First-principles data

Formula; System; Method; Result
first saddle point for OH⁻-driven Ge-Si bond cleavage in GeH2(OH)-SiH3, a cluster model for SiGe, with the N(CH3)4⁺ cation, in aqueous solution; "3 further explicit waters, etchant at 1 mol/L, its parts already together, associative path; at this point: Ge-O forms and H transfer"; ωB97M-V/SMD//B3LYP-D4; "Wiberg bond order (WBO) of the germanium–silicon bond to the leaving group 0.97; IAO charge on the central Ge atom 0.64 e; leaving-silicon IAO charge 0.41 e; Wiberg bond order of the Ge–O bond being formed 0.13"
first transition state in the aqueous oxidation of the Ge-Si bond of GeH(SiH3)(OH)-SiH3 (a cluster model of SiGe) by H2O2 with HF; "3 further explicit waters, etchant at 1 mol/L, its parts already together, multistep oxidation; at this point: Si-F forms and 2 H transfers"; ωB97M-V/SMD//B3LYP-D4; "Wiberg bond order (WBO) of the germanium–silicon bond to the leaving group 0.94; IAO charge on the central Ge atom 0.43 e; leaving-silicon IAO charge 0.55 e"